crystal & case & theory & remark & C_Q (e²qQ/h) of ²H [MHz] & quadrupolar asymmetry \\
\hline
melt-quenched amorphous InGaZnO4 (quench rate 270 K/ps) & H atom (neighbours Ga at 1.57 Å (which has 3 O); nearest O at 2.66 and 2.68 Å) at an O vacancy holding one H (charge -1; as H on metal; the missing O was bonded to 2 In, 1 Ga and 1 Zn; nearest metals In at 1.9 Å, Ga at 1.9 Å, Zn at 2.0 Å, In at 2.7 Å and Ga at 3.6 Å) & DFT (r2SCAN) & such values missed their lab check, which had only other elements; a learned potential made the glass; it may ionize in a larger cell; metals trap two of the electrons, and in HSE06 such forms are almost never as stable as charge +1 & 0.072 & 0.06 \\